First-principles data

## clean Si(001)-2×1 with rebonded SB steps, reaction C2H4(g) → C2H4* (addition to dangling bonds; one C atom bonds to each site) at the two atoms of the upper terrace's last dimer (bare Si and bare Si), 4.73 nm² cell
rev-vdW-DF2//r²SCAN+rVV10 results
remark: not checked against measurements; the steps were kept buckled, though a level form with spins is lower in some methods
adsorption energy before reaction (negative if bound): -0.56 eV
energy change on going from the separated reactants to the product: -2.04 eV

## α-cristobalite SiO₂(101) terminated by 4.9 non-geminal single silanol groups per nm², reaction O-H* + PO(OMe)3 → O-PO(OMe)2* + MeOH (first ligand exchange), 1.63 nm² cell
ωB97M-V//r²SCAN+rVV10 results
remark: not checked against measurements
adsorption energy before reaction (negative if bound): -1.19 eV
reaction energy with both reactants and products at infinite separation: -0.66 eV
reaction energy from separated reactants to separated products, best site found: -0.74 eV
energy change from separated reactants to products still adsorbed on the surface: -1.12 eV
energy needed to release the adsorbed product into the gas phase: 0.46 eV